crystal & space group & system & experiment & method & Tr(κ_L)/3 at 300 K (BTE, ML interatomic potential) [W/m-K] & BTE-calculated κ_latt in the direction of easiest heat flow at 300 K (ML interatomic potential) [W/m-K] & κ_L along the lowest-κ direction at 300 K (MLIP, BTE) [W/m-K] & ratio of largest to smallest principal lattice thermal conductivity at 300 K from the phonon Boltzmann equation with a machine-learnt potential & Tr(κ_L)/3 of the isotope-pure crystal at 300 K from the phonon Boltzmann equation with an ML interatomic potential [W/m-K] & mean relative phonon linewidth at 300 K (BTE, machine-learning potential) [%] \\
\hline
tetragonal MgNiO2 & P4/nmm & temperature: 300 & - & Boltzmann equation in PET-OMat, on a structure that the potential relaxed and DFT didn't & 20.27 & 21.64 & 19.58 & 1.11 & 20.99 & 1.58 \\
monoclinic BaCu6O4 & P2/c & temperature: 300 & - & Boltzmann equation in PET-MAD, on a structure that the potential relaxed and DFT didn't & 1.05 & 1.19 & 0.95 & 1.26 & 1.05 & 3.06 \\
trigonal CaMgHgP2 & P3m1 & temperature: 300 & - & Boltzmann equation in PET-MAD, on a structure that the potential relaxed and DFT didn't & 2.25 & 2.41 & 1.94 & 1.24 & 2.28 & 2.52 \\
triclinic CuWO4 & P-1 & temperature: 300 & - & Boltzmann equation in PET-OMat, on a structure that the potential relaxed and DFT didn't & 6.63 & 10.04 & 2.76 & 3.64 & 6.68 & 1.61 \\
Be2AuAlO4 & P-3m1 & temperature: 300 & - & Boltzmann equation in PET-MAD, on a structure that the potential relaxed and DFT didn't & 54.12 & 71.28 & 19.80 & 3.60 & 54.28 & 0.60 \\
trigonal La2O2S & P-3m1 & temperature: 300, grain: 20 & thermal conductivity = 0.05 W/(cm K) (hexagonal, single crystal) & Boltzmann equation in PET-MAD, on a structure that the potential relaxed and DFT didn't & 9.28 & 9.87 & 8.11 & 1.22 & 9.31 & 1.80 \\
tetragonal NaLiBe2As2 & P4/nmm & temperature: 300 & - & Boltzmann equation in PET-MAD, on a structure that the potential relaxed and DFT didn't & 6.31 & 8.41 & 2.11 & 3.98 & 6.32 & 2.07 \\
tetragonal BePd4S5 & I-4m2 & temperature: 300 & - & Boltzmann equation in PET-MAD, on a structure that the potential relaxed and DFT didn't & 28.63 & 36.71 & 12.48 & 2.94 & 31.69 & 0.40 \\
Ag2BeSiS4 & I-42m & temperature: 300 & - & Boltzmann equation in PET-MAD, on a structure that the potential relaxed and DFT didn't & 2.43 & 3.06 & 1.17 & 2.61 & 2.44 & 6.63 \\
cubic ZnS & F-43m & temperature: 300 & thermal conductivity = 27 W/(m K) (cubic, single crystal, undoped) & Boltzmann equation in PET-MAD, on a structure that the potential relaxed and DFT didn't & 44.33 & 44.33 & 44.33 & 1.00 & 50.85 & 1.80 \\
tetragonal Cu2HgTiTe4 & P-42m & temperature: 300 & - & Boltzmann equation in PET-MAD, on a structure that the potential relaxed and DFT didn't & 1.28 & 1.40 & 1.05 & 1.33 & 1.30 & 2.95 \\
tetragonal LiHg2InTe4 & I-4 & temperature: 300 & - & Boltzmann equation in PET-MAD, on a structure that the potential relaxed and DFT didn't & 1.01 & 1.04 & 0.95 & 1.10 & 1.02 & 5.12 \\